Task: estimate the r²SCAN with HSE06 band edges result for a missing zinc atom (VZn) in monoclinic MgZn₂(AsO₄)₂ (P2₁/c) (under the most favorable growth conditions for the defect) (remark: further charges may be stable).
Answer: defect formation enthalpy with the Fermi energy at midgap 2.83 eV

Q: What does r²SCAN give for tetragonal MnFeAl₄ (001) (P4/mmm) (terminated by Al over Mn)?
A: The WF is 4.17 eV.

Q: What does r²SCAN give for Ti2Co6B (Fm-3m)?
A: The total magnetic moment per atom is 0.33 Bohr magnetons per atom.

Task: estimate the r²SCAN result for tetragonal DyPS₄ (213) (I4₁/acd) (terminated by S (out of PS) over 2 S, S, 2 S, 2 Dy, P (out of PS) and P₃S₃).
Answer: surface energy 0.28 J/m²

Task: estimate the r²SCAN with HSE06 band edges result for interstitial S in Cd5OS4 (I-4m2).
Answer: no. of unpaired electrons for defect charge +2 0.00, no. of unpaired electrons for defect charge +1 1 and no. of unpaired electrons for defect charge 0 0.00

Q: What does r²SCAN give for tetragonal AgPdAuF₆ (101) (P4₂nm) (terminated by AuF over F, from the bulk band edges)?
A: The electron affinity χ is 6.30 eV.

Task: estimate the r²SCAN result for a neutral missing tin atom (VSn) in chalcopyrite zinc tin nitride (I4̄2d) (μ_Sn at the Sn-rich limit).
Answer: change in total magnetic moment 0.0 μB

Task: estimate the r²SCAN+rVV10 with HSE06 band edges result for Zr on Y's site in YCuTe2 (P3m1).
Answer: full width at half maximum of the emission band at 300 K for hole capture at charge 0 0.20 eV